First-principles data

We ran GFN1-xTB (tight binding) on Zr3SeS2 (space group R32) and found that its G_VRH is 33.15 GPa, its VRH-averaged elastic modulus E is 83.88 GPa, its largest normal-mode wavenumber at the simulation cell's Brillouin-zone center is 218.4 cm-1, its ΔH_mix relative to ZrS (P6̄m2) and ZrSe (P6̄m2) is -12.76 meV/atom, its Poisson's ratio (Voigt–Reuss–Hill average) is 0.265 and its longitudinal sound velocity vl (polycrystalline) is 4.304 km/s.